[SOGGA] In3Zn5La2 (P-4m2) (remark: doubtful): electronic DOS in a window of about ±0.2 eV centered on the Fermi energy = 0.336 states/eV per atom
[PBEsol] Cu5U (F-43m): electronic DOS in a window of about ±0.2 eV centered on the Fermi energy = 3.591 states/eV per atom